DFT results

Formula	Symmetry	Functional	Remark	E_mix (ref. NaBa₃N and NaBa₃P, both P63/mmc) [meV/atom]
Na2Ba6PN	P-3m1	WC	doubtful: it includes the strain energy of another functional's geometry	25.47